Mo((CH3)3CN)2(N(CH3)2)N adsorbed on Mo/N-terminated β-Mo2N(001)
functional: r2SCAN+rVV10//rev-vdW-DF2
remark: the same calculation in rev-vdW-DF2 missed its lab check; the program warned about an electronic state
formation energy (against Mo(s), CH4(g), NH3(g) and H2(g)): 4.43 eV

Hf(NH3)Br3 adsorbed on Hf/N-terminated HfN(100)
functional: rev-vdW-DF2
remark: this method missed its lab check; the program warned about an electronic state
formation energy (against Hf(s), HBr(g), NH3(g) and H2(g)): -7.93 eV

a-Ga-Zn-O (Ga:Zn = 1:1) containing an O_i defect, site with a peroxide local minimum at q = 0, O–cation distances 1.96 Å (Zn) and 1.98 Å (Zn) at one end, 1.91 Å (Ga) and 2.17 Å (Zn) at the other, EF = E_VBM + Eg, w.r.t. ½O2
functional: DD-PBE0
remark: a learned potential made the glass; not checked against measurements, and a related check on crystals missed; a single hole may be bound too weakly; one site in one model
formation energy (charge -1): -0.59 eV

Ni(CH3N(CH3)CH2CHN(CH3)CH3) adsorbed on Al/Ni-terminated NiAl(110)
functional: r2SCAN+rVV10//rev-vdW-DF2
remark: the same calculation in rev-vdW-DF2 missed its lab check
formation energy (against Ni(s), CH4(g), NH3(g) and H2(g)): 6.11 eV

Y on Al's site near the interface of amorphous Al2O3 on amorphous In3GaZn2O8, 0.5 Å into the amorphous In3GaZn2O8 from interface 1, at a site bonded to 5 O, Fermi level at the VBM of amorphous In3GaZn2O8, against hcp Y and fcc Al
functional: r2SCAN
remark: one site in one model; not checked against measurements
formation energy (charge 0): -0.59 eV

interstitial F in amorphous In-Ga oxide (In:Ga = 1:1), at a site where it rests at charge -1 as a fluoride ion, with F bonded to In at 2.16 Å, In at 2.28 Å, Fermi level at the conduction band minimum, against ½F2
functional: HSE06 (relaxed in HSE06)
remark: a learned potential made the glass; not checked against measurements; one site in one model
formation energy (charge -1): -3.27 eV

one added water molecule (whole or as two hydroxyls) in amorphous InGaZnO4 (cooled at 270 K/ps), mean over sites beside voids, Fermi level at the conduction band minimum, against water vapour
functional: HSE06
remark: a learned potential made the glass; not checked against measurements, and a related check on crystals missed; without dispersion
formation energy (charge 0, as two hydroxyls): -1.36 eV
formation energy (charge 0, as a whole molecule): -0.67 eV

Cu(111) with adsorbed CH3C(CH)CH3
functional: RPBE//rev-vdW-DF2
remark: the same calculation in rev-vdW-DF2 missed its lab check
formation energy (against CH4(g) and H2(g)): 4.91 eV

atomic H adsorbed on Al-terminated θ-CuAl2(001) precovered with 8.2 CH3 per nm², slab area 1.46 × 10⁻¹⁴ cm² per cell
functional: optB88-vdW//rev-vdW-DF2
remark: the same calculation in rev-vdW-DF2 missed its lab check on clean surfaces
formation energy (against H2(g)): -0.23 eV
change in adsorption energy from the clean surface (positive if weaker): -0.09 eV

O2_i molecule in a-In-Ga-Zn-O at an In:Ga:Zn atomic ratio of 5:1:3, at a site beside a void where it rests at charge 0 as a triplet O2 molecule, with O bonded to Zn at 2.47 Å, In at 2.64 Å, and O bonded to Zn at 2.40 Å, Fermi level at the conduction band minimum, against O2 gas
functional: HISS
remark: a learned potential made the glass; not checked against measurements, and a related check on crystals missed; without dispersion; one site in one model; includes a lasting rearrangement of the glass
formation energy (charge -1): 0.32 eV

Ru(cyclo[CH2CHCHCHCHCH]) adsorbed on Ru/Si-terminated CsCl-type RuSi(110)
functional: RPBE//rev-vdW-DF2
remark: the same calculation in rev-vdW-DF2 missed its lab check
formation energy (against Ru(s), CH4(g) and H2(g)): 7.66 eV

a-Ga-Zn-O (Ga:Zn = 2:1) containing an O_i defect, at a site where it rests at charge 0 as a peroxide ion, with O bonded to Ga at 1.94 Å, Ga at 1.96 Å, and O bonded to Ga at 1.89 Å, Zn at 2.33 Å, Fermi level at the conduction band minimum, against ½O2
functional: DD-PBE0
remark: a learned potential made the glass; not checked against measurements, and a related check on crystals missed; one site in one model
formation energy (charge 0): 0.94 eV
formation energy (charge -2): -3.60 eV